non-crystalline Ge0.68Pb0.14La0.1Ti0.08O1.81 | r²SCAN with HSE06's shift (remark: a learned potential made the glass) | calculated Tauc band gap: 4.42 eV | n (λ = 633 nm): 1.879
amorphous Al44Hf24La21Y11 oxynitride with 30% N | r²SCAN with HSE06's shift (remark: a learned potential made the glass) | calculated Tauc band gap: 4.04 eV | n (λ = 633 nm): 2.080
non-crystalline Si0.83Ba0.17O1.83 | r²SCAN with HSE06's shift (remark: a learned potential made the glass) | calculated Tauc band gap: 6.36 eV | n (λ = 633 nm): 1.538
amorphous Sb22Ge17Si16Te45 | r²SCAN with HSE06's shift (remark: a learned potential made the glass; this method failed a lab check: Tauc gap, between like materials) | calculated Tauc band gap: 0.756 eV
non-crystalline In0.71W0.16Mg0.13O1.675 | r²SCAN with HSE06's shift (remark: a learned potential made the glass) | calculated Tauc band gap: 3.26 eV | n (λ = 633 nm): 2.065
non-crystalline Nb0.6La0.35Ti0.05O2.125 | r²SCAN with HSE06's shift (remark: a learned potential made the glass) | calculated Tauc band gap: 4.39 eV | n (λ = 633 nm): 2.124
non-crystalline Si0.58Mg0.42O1.58 | r²SCAN with HSE06's shift (remark: a learned potential made the glass) | calculated Tauc band gap: 5.88 eV | n (λ = 633 nm): 1.568
non-crystalline Si0.33Te0.49Se0.18 | r²SCAN with HSE06's shift (remark: a learned potential made the glass; this method failed a lab check: Tauc gap, between like materials) | calculated Tauc band gap: 1.35 eV
amorphous Ge25Sb24Se28Te23 | r²SCAN with HSE06's shift (remark: a learned potential made the glass; this method failed a lab check: Tauc gap, between like materials) | calculated Tauc band gap: 0.656 eV
non-crystalline Ge0.44Si0.23Se0.33 | r²SCAN with HSE06's shift (remark: a learned potential made the glass; this method failed a lab check: Tauc gap, between like materials) | calculated Tauc band gap: 0.892 eV
non-crystalline SiBOxNy (Si:B = 95:5, O:N = 41:59) | r²SCAN with HSE06's shift (remark: a learned potential made the glass) | calculated Tauc band gap: 5.25 eV | n (λ = 633 nm): 1.838
amorphous Ba39Al33Si18B10 oxynitride with 34% N | r²SCAN with HSE06's shift (remark: a learned potential made the glass) | calculated Tauc band gap: 3.86 eV | n (λ = 633 nm): 1.840
amorphous Al62Lu38 oxide | r²SCAN with HSE06's shift (remark: a learned potential made the glass) | calculated Tauc band gap: 5.46 eV | n (λ = 633 nm): 1.791
non-crystalline Sn0.05Ge0.31As0.22Se0.42 | r²SCAN with HSE06's shift (remark: a learned potential made the glass; this method failed a lab check: Tauc gap, between like materials) | calculated Tauc band gap: 0.826 eV
non-crystalline Ta0.74Ge0.26O2.37 | r²SCAN with HSE06's shift (remark: a learned potential made the glass) | calculated Tauc band gap: 4.79 eV | n (λ = 633 nm): 2.018
amorphous Zr61Hf23Al16 oxynitride with 35% N | r²SCAN with HSE06's shift (remark: a learned potential made the glass) | calculated Tauc band gap: 3.54 eV | n (λ = 633 nm): 2.379
amorphous Ti39Hf31Si30 oxide | r²SCAN with HSE06's shift (remark: a learned potential made the glass) | calculated Tauc band gap: 4.36 eV | n (λ = 633 nm): 1.994
amorphous Ge80Pb20 oxide | r²SCAN with HSE06's shift (remark: a learned potential made the glass) | calculated Tauc band gap: 4.20 eV | n (λ = 633 nm): 1.843
non-crystalline Ge0.07Sb0.54Te0.25Se0.14 | r²SCAN with HSE06's shift (remark: a learned potential made the glass; this method failed a lab check: Tauc gap, between like materials) | calculated Tauc band gap: 0.435 eV
non-crystalline Ta0.59Hf0.18Zr0.18Si0.05O2.295 | r²SCAN with HSE06's shift (remark: a learned potential made the glass) | calculated Tauc band gap: 4.75 eV | n (λ = 633 nm): 2.075
amorphous Si79Al21 oxide | r²SCAN with HSE06's shift (remark: a learned potential made the glass) | calculated Tauc band gap: 6.87 eV | n (λ = 633 nm): 1.492
amorphous As34Sb33Te33 | r²SCAN with HSE06's shift (remark: a learned potential made the glass; this method failed a lab check: Tauc gap, between like materials) | calculated Tauc band gap: 0.515 eV
amorphous Ti62La28Nb10 oxide | r²SCAN with HSE06's shift (remark: a learned potential made the glass) | calculated Tauc band gap: 4.33 eV | n (λ = 633 nm): 2.218
non-crystalline SiMgOxNy (Si:Mg = 61:39, O:N = 45:55) | r²SCAN with HSE06's shift (remark: a learned potential made the glass) | calculated Tauc band gap: 4.53 eV | n (λ = 633 nm): 1.840